First-principles data

Crystal, Symmetry, Functional, Remark, Mixing enthalpy with respect to F-43m HgS and F-43m ZnS [meV/atom]
ordered Zn0.5Hg0.5S, P-4m2, r2SCAN+D3(BJ), doubtful: it includes the strain energy of another functional's geometry, 18.03
ordered Zn0.75Hg0.25S, P-43m, PBE+D3, -, 17.57